## ferroelectric orthorhombic HfO₂, Hᵢ-Sc_{Hf} pair, charge -1, spin 1/2, about C1 symmetry, nucleus: Hf with 7 O at 2.05 to 2.30 Å and 1 H at 2.32 Å, 2.32 Å from the atom with the most spin
PBEsol on HSE06 geometries results
remark: hardly checked against measurements for such a metal; this charge is never the stable one; the electron may be partly the host's own; the orbital term is left out, and may be large; the isotropic part lacks core polarization
isotropic ¹⁷⁷Hf hyperfine coupling a: -4.39 MHz
axial ¹⁷⁷Hf hyperfine coupling b (A∥ = a + 2b): 3.35 MHz